First-principles data

crystal	case	theory	remark	Arrhenius activation energy for reaction from the adsorbed state (400 °C) [eV]	log10[k(400 °C)/s⁻¹] for the adsorbed precursor state reacting	log10 of the reverse rate constant in s⁻¹ at 400 °C	Arrhenius desorption energy E_des of the gaseous product, T = 400 °C [eV]	log10 of the desorption rate constant of the gaseous product in s⁻¹ at 400 °C	log10 γ (γ = reaction probability per collision) at 400 °C
amorphous SiO2 with 4.1 OH per 100 Å² of surface	reaction O-H* + MoO2Cl2 → O-MoO2Cl* + HCl at a full inhibitor layer of benzotriazole (bound by benzotriazole + OH* → C6H4N3* + H2O; 2.1 per nm²), less one molecule per cell,, 1.45 nm² cell, gas at 10 Pa	transition-state theory on rev-vdW-DF2//r2SCAN+rVV10	not checked against measurements; one patch of a glass that a learned potential made; the reference layer relaxed to a lower form; the slab has a lower form; with estimated vibrations	0.93	6.3	10.5	0.30	13.0	-6.7